Simulation summary

Task: estimate the r2SCAN on HSE06 geometries result for a Sb_La center in hexagonal lanthanum oxide (charge +1, spin 1/2, about C3v symmetry, nucleus: La with 7 O at 2.38 to 2.78 Å, 5.3 Å from the atom with the most spin, mean of 3 alike) (remark: this charge is never the stable one; the isotropic part lacks core polarization).
Answer: ¹³⁹La Fermi contact hyperfine coupling 7.88 MHz and axial component T of the ¹³⁹La A-tensor (A∥ = a_iso + 2T) 0.26 MHz

Q: What does harmonic transition-state theory on r2SCAN+rVV10//rev-vdW-DF2 give for the decomposition of surface-bound CCF3 to surface-bound CCF2 and fluorine adatom on Ir(100) (remark: the same calculation in rev-vdW-DF2 missed its lab check on barriers)?
A: The log10 of the forward rate constant in s⁻¹ at 200 °C is 1.4, the log10 of the forward rate constant in s⁻¹ at 300 °C is 3.4, the log10 of the forward rate constant in s⁻¹ at 400 °C is 4.9 and the log10 kb (s⁻¹ per site, unit coverages) at 300 °C is 5.0.

Task: estimate the optB88-vdW//rev-vdW-DF2 result for SiCH3 adsorbed on the CH3-precovered Si-terminated NiSi2(111) surface (5.2 CH3/nm²) (surface cell area 1.15 nm²) (remark: the same calculation in rev-vdW-DF2 missed its lab check on clean surfaces).
Answer: energy of formation from CH4(g), SiH4(g) and H2(g) 0.28 eV and shift in adsorption energy vs. the clean surface (positive if weaker) 0.12 eV

Task: estimate the RPBE//rev-vdW-DF2 result for loss of a (CH3)3CN ligand from adsorbed Mo((CH3)3CN)2Cl2 to give adsorbed Mo((CH3)3CN)Cl2 and adsorbed (CH3)3CN on Mo(110) carrying 11.4 Si per nm² (surface cell area 1.75 nm²) (remark: the barrier may be too high, as the path starts above the reactants' lowest state; the surface itself rearranges).
Answer: transition-state energy referenced to the vapour-phase reactant 1.27 eV